DFT results

AlMe3 adsorbed on bare amorphous Al2O3, not dissociated, surface concentration 0.90E14 cm-2 by r2SCAN+rVV10 (remark: one small patch, and a learned potential made the glass; at best metastable, as a reacted form is lower in r2SCAN+rVV10) → shortest bond from adsorbate C to surface Al 2.05 Å, shortest bond from adsorbate Al to surface O 1.80 Å, largest change in Al-C bond length on adsorption 0.311 Å
gaseous MoO2FCl, name: chlorofluorodioxomolybdenum by r2SCAN-D4//ωB97X-D3(BJ) (remark: not checked against measurements) → vertical ionization energy 11.87 eV, adiabatic ionization energy 11.59 eV, vertical electron affinity 1.25 eV, adiabatic electron affinity 2.13 eV, anion vertical detachment energy 2.65 eV
gaseous W(CO)5(NH3)⁻, doublet, anion of: amminepentacarbonyltungsten by ωB97X-D3(BJ) → Hirshfeld charge on the W atom -0.02 e, least positive Hirshfeld charge on one carbonyl ligand -0.22 e, most positive Hirshfeld charge on one carbonyl ligand -0.21 e, Hirshfeld charge on the ammine ligand 0.08 e, Hirshfeld spin population on the W atom 0.07, lowest Hirshfeld spin population on one carbonyl ligand -0.05
HfN [Fm-3m], Ru migration by the vacancy mechanism, on N's site, paired with a vacancy of N, rich limits set by the pure elements or spontaneous vacancies, ignoring other compounds by RPBE on r2SCAN geometries (remark: the same calculation in r2SCAN missed its lab check; diffusion in real samples may be far faster) → activation energy of diffusion with equilibrium vacancies (Hf-rich) 2.78 eV, activation energy of diffusion with equilibrium vacancies (N-rich) 3.55 eV
EI fragmentation Zr(NH2)4 + e⁻ → [NH2]⁺ + Zr(NH2)3 + 2e⁻ (gas phase) by B2GP-PLYP-D3(BJ)//ωB97X-D3(BJ) (remark: not checked against measurements) → thermochemical threshold energy at 0 K 15.34 eV
gas-phase reaction MnH(CO)5 → Mn(CO)5 + H by PBE0-D3(BJ) (remark: not checked against measurements) → bond dissociation enthalpy at 298 K 264.6 kJ/mol, reaction entropy at 298 K and 1 bar 121 J/(mol K)
Al0.83Sc0.17N with 12.5% cation-site Gd doping in the layered-hexagonal (h-BN-type) phase, layers held planar, zero external stress, random alloy modelled by one Al34Sc8Gd6N48 SQS by GGA-PBEsol (remark: not checked against measurements) → energy relative to the wurtzite phase 121.8 meV per formula unit
Ga2O3 (amorphous), O atom (neighbours Ga at 1.84 Å (which has 4 O), Ga at 1.91 Å (5 O), Ga at 1.96 Å (3 O); 3.28 Å from the defect) at an O vacancy (charge +1; the missing O was bonded to 3 Ga; nearest metals Ga at 1.7 Å, Ga at 2.5 Å, Ga at 2.6 Å, Ga at 3.6 Å and Ga at 3.6 Å) by HSE06 on r2SCAN geometries (remark: a learned potential made the glass; this form is never the stable one in HSE06) → net s spin on the atom (in its PAW sphere) 0.009 electrons, net p spin on the atom (in its PAW sphere) 0.045 electrons
SiH3OH on the Ru/Si-terminated CsCl-type RuSi(110) surface by detailed balance with unit sticking on rev-vdW-DF2 (remark: this method missed its lab check on binding energies) → log10 of the desorption rate constant in s⁻¹ (200 °C) -1.3, log10 of the desorption rate constant in s⁻¹ (300 °C) 1.9, log10 of the desorption rate constant in s⁻¹ (400 °C) 4.1
aqueous Ge-H bond hydrolysis in GeH2(GeH3)-H (a Ge model cluster), adduct-free direct route in pure H₂O, 3 explicit waters in addition to the reactants by ωB97M-V/SMD//B3LYP-D4 (remark: this method missed its lab check; ωB97M-V's barriers for Ge and SiGe are far above those from measured etch rates) → Gibbs energy barrier at 25 °C (largest rise from the reactants or any minimum reached first) 189.3 kJ/mol, log10 of the Eyring rate per bond in s⁻¹ (25 °C, in pure water) -20.4
iridium (Ir) [#225], densely packed, square-faceted A step on the (111) facet, obtained from the unreconstructed stepped (335) surface with single-layer steps and 8.6 Å terraces by GGA-PBEsol (remark: such dipoles came out smaller than the few measured ones) → step dipole moment per period (positive if it lowers the work function) 0.136 D
reaction Ru(chd)(CO)3* → Ru(chd)(CO)2* + CO* on Ru(0001) precovered with 7.5 O per nm², 1.59 nm² cell, chd: 1,3-cyclohexadiene by rev-vdW-DF2 (remark: this method missed its lab check on clean surfaces' barriers) → activation barrier from the adsorbed reactant 0.42 eV, energy of the transition state relative to the gas-phase reactant -2.19 eV, energy of the transition state less that on the clean surface, both relative to the gas 1.34 eV
amorphous In-Ga-Zn oxide (In:Ga:Zn = 2:1:2), O atom (bonded to 1 Ga and 3 Zn; 2.84 Å from the defect) at an O vacancy (charge +2; the missing O was bonded to 2 In and 1 Zn; nearest metals In at 2.3 Å, In at 2.4 Å, Zn at 2.8 Å, In at 2.8 Å and In at 3.1 Å) by r²SCAN (remark: not checked against measurements; a learned potential made the glass; without the cell's charged background, about 0.2 eV higher per unit of positive charge; with the core hole its sign may differ) → initial-state O 1s binding-energy shift (relative to its element's mean in the defect-free film) 0.32 eV, initial-state O 1s binding-energy shift (relative to the same atom without the defect) 0.15 eV
amorphous In-Ga-Zn-O (In:Ga:Zn = 2:3:1), O atom (bonded to 2 Ga and 1 Zn; 3.98 Å from the defect) at interstitial H (charge +1; as a hydroxyl; nearest metals Ga at 2.6 Å, Zn at 2.6 Å, Ga at 2.6 Å, Ga at 2.9 Å and Ga at 3.3 Å) by r²SCAN (remark: not checked against measurements; a learned potential made the glass; without the cell's charged background, about 0.2 eV higher per unit of positive charge; with the core hole its sign may differ) → initial-state O 1s binding-energy shift (relative to its element's mean in the defect-free film) 0.07 eV, initial-state O 1s binding-energy shift (relative to the same atom without the defect) 0.30 eV
an extra Ca atom in organosilicate glass (SiCOH) with CH2 as a quarter of its bridges, Fermi level at mid-gap by DD-PBE0 on r2SCAN geometries (remark: not checked against measurements; the glass is a bond-switching model) → most stable charge state 2 e
bare W(110), Mo atom (in ClMoO2; bonded to 2 O and Cl, and to W of the surface) of the adsorbed product of the step MoO2Cl2 → MoO2Cl* + Cl*, coverage 0.88 per nm² by r2SCAN on r2SCAN+rVV10 geometries (remark: the product may have lower forms) → Bader charge of Mo (ground state) 1.30 e, Bader charge of Mo (with the core hole, counting its charge) 0.89 e, adsorbate's gain of Bader electrons with the core hole (which overstates the charge transfer) 1.24
intermediate in the aqueous cleavage of the Ge-Ge bond of GeH2(GeH3)-GeH3 (a cluster model of germanium) by H3PO4, 3 further explicit waters, etchant at 1 mol/L, direct path with no adduct; at this point: with the bond broken and a new group on the center by B3LYP-D4/C-PCM → Ge-Ge distance (bond to the leaving group) 7.054 Å, Ge-O distance (new bond) 1.881 Å, angle between the new bond and the bond to the leaving group 43 degrees
adsorbed SiCl4 on a bare monoclinic ZrO2 (-111) surface, coverage 0.75 per nm², reacted: split into SiCl3 (on O and Zr) and Cl (on Zr), 1 Si-Cl bond opened by rev-vdW-DF2//r2SCAN+rVV10 (remark: not checked against measurements; other products may be lower) → reactive adsorption energy from the gas (negative if exothermic) -2.50 eV
surface step CH2CH(CH)O* + O* → CH2CH(C)O* + OH* on the (211) face of rhodium by harmonic transition-state theory on RPBE//rev-vdW-DF2 → log10 of the forward rate constant in s⁻¹ (200 °C, per site at unit coverages) -2.0, log10 of the forward rate constant in s⁻¹ (300 °C, per site at unit coverages) 0.6, log10 of the forward rate constant in s⁻¹ (400 °C, per site at unit coverages) 2.4, log10 of the backward rate constant in s⁻¹ (300 °C, per site at unit coverages) -6.6
isolated neutral Cr–Tc diatomic system, for the lowest-energy unrestricted determinant found by scalar-relativistic r2SCAN (remark: spin-contaminated, so the true ground state's may differ) → net number of unpaired spins (1.6 Å apart) 1, net number of unpaired spins (1.8 Å apart) 1
ZrF4(100) in the β phase, ligand transfer F* + AlH(CH3)2 → H* + AlF(CH3)2, which hands H to a top Zr atom (originally bonded to 6 F), A = 1.54 nm² per surface cell by r2SCAN+rVV10 → zero-point correction to the activation barrier (from the adsorbed state) -0.03 eV, zero-point correction to the transition-state energy (relative to the separated reactants) 0.09 eV, zero-point correction to the adsorption energy before reaction 0.12 eV, zero-point correction to the reaction energy (from the separated reactants to the separated products) 0.01 eV
Hf(NMe2)4 adsorbed on bare InP(110), coverage 0.68 per nm², intact by r2SCAN+rVV10 (remark: this method missed its lab check) → adsorption energy (negative if bound) -2.12 eV
perovskite SrTiO3 with 4 Ba for Sr in 8 formula units, one quasi-random cell, (001) film clamped to the lattice of SrVO3, space group P42mc, pseudocubic axes a ≤ b, single domain at 0 K and fixed strain by GGA-PBEsol (remark: the same calculation in r2SCAN+rVV10 missed its lab check; for one orientation of the dopants; the cell is polar, so this may be a frozen ferroelectric's response; omits the quantum motion that keeps real SrTiO3 non-polar) → mean static permittivity 43.0, static permittivity normal to the film 20.9, static permittivity along a 54.0, static permittivity along b 54.0, static permittivity along c 20.9
V_Ga–2H near the a-Al2O3/a-InGa3Zn2O8 interface, a-InGa3Zn2O8 side of interface 1, d = 2.2 Å by TASK (remark: one site in one model; shallow levels aren't counted) → stable charge with the Fermi level at the VBM of amorphous InGa3Zn2O8 3 e, stable charge with the Fermi level at the CBM of amorphous InGa3Zn2O8 -1 e
D022 Al3Ti(112) / 7 atomic planes of Ta-terminated rock-salt TaN(111) / D022 Al3Ti(112) junction, written from the bottom layer up, lattice-matched with 3:10:3 surface cells, strains up to 1.5%, close-packed rows misoriented by 28° at the lower interface and 28° at the upper, upper lead in the same crystal orientation as the lower by PBEsol + Landauer transport (remark: the same calculation in r2SCAN missed its lab check on sharp joins of pure metals; an idealized interface) → specific resistance 3.08 fΩ m², mean electron reflection probability 61.0 %, Landauer conductance per area 0.1980 ×10¹⁵ S/m²
silylation channel of the gas-phase BCl3 + Si2H6 reaction leading to BCl2SiH3 + SiH3Cl by CCSD(T)//ωB97X-D3(BJ) (remark: not checked against measurements) → activation enthalpy at 298 K (from separated reactants, singlet path) 164.8 kJ/mol
anatase TiO2 with 2 Al for Ti and 1 O vacancy in 8 formula units, lowest arrangement found, (001) film at -2% biaxial strain, space group P1, the ideal anatase cell's axes a ≤ b by LDA (remark: the same calculation in r2SCAN+rVV10 missed its lab check; the anatase cell is partly reconstructed; functionals give different forms of the anatase cell; r2SCAN+rVV10 missed a lab check of how strain shifts anatase's soft mode) → soft-mode frequency along a 551 cm-1, soft-mode frequency along b 178 cm-1, soft-mode frequency along c 426 cm-1, soft-mode share of the ionic permittivity along a 0.10, soft-mode share of the ionic permittivity along b 0.13, soft-mode share of the ionic permittivity along c 0.09
the aqueous oxidation of the Si-H bond of SiF3-H by HO2⁻, 3 further explicit waters, etchant at 1 mol/L, multistep oxidation by LC-ωPBE-D3(BJ)/SMD//B3LYP-D4 (remark: this method missed its lab check; no saddle was found, so a constrained structure stands in for it; in ωB97M-V/SMD it lies below a neighboring minimum, so is no barrier from that side) → Gibbs energy of the first transition state relative to the separated reactants (Si-O forms, 25 °C) 15.7 kJ/mol
wurtzite aluminium nitride, nitrogen–aluminum divacancy (V_N–V_Al), charge +1, spin 1/2, about C1 symmetry, nucleus: N with 4 Al at 1.88 to 1.90 Å, 2.91 Å from the atom with the most spin, the lower in isotropic coupling's size of 2 such by HSE → isotropic ¹⁴N hyperfine coupling a 3.48 MHz, axial ¹⁴N hyperfine coupling b (A∥ = a + 2b) 1.82 MHz, quadrupole coupling eQVzz/h of ¹⁴N -0.09 MHz, net spin on the atom (in its Voronoi cell) 0.030 electrons, net s spin on the atom (in its PAW sphere) 0.002 electrons, net p spin on the atom (in its PAW sphere) 0.022 electrons
amorphous InGaZnO4 generated with a cooling rate of 270 K/ps, O atom (bonded to 3 Zn; to 4 Zn without the defect; 2.69 Å from the defect) at interstitial H (charge +1; as a hydroxyl; nearest metals Zn at 2.3 Å, In at 2.6 Å, Ga at 2.6 Å, Zn at 2.7 Å and In at 3.0 Å) by LAK on r2SCAN geometries (remark: such values missed their lab check; a learned potential made the glass) → quadrupole coupling C_Q of ¹⁷O 5.88 MHz
isolated neutral Co–Xe diatomic system, lowest state found, E(AB) − E(A) − E(B) by scalar-relativistic LDA (remark: not checked against measurements) → interaction energy (0.3 Å apart) 8927.3 eV, interaction energy (0.35 Å apart) 6006.3 eV, interaction energy (0.4 Å apart) 4210.7 eV, interaction energy (0.45 Å apart) 3004.7 eV, interaction energy (0.5 Å apart) 2141.1 eV, interaction energy (0.6 Å apart) 1153.2 eV
bare Cu(111), reaction SiMe2(nOct)(NMe2) → SiMe2(nOct)* + NMe2* (SiMe2(nOct)(NMe2) = (dimethylamino)dimethyl(octyl)silane), 1.48 nm² cell by rev-vdW-DF2//r2SCAN+rVV10 (remark: r2SCAN+rVV10 missed its lab check on barriers; crowded by its periodic images) → activation barrier (from the adsorbed state) 1.88 eV, transition-state energy (relative to the separated reactants) 0.51 eV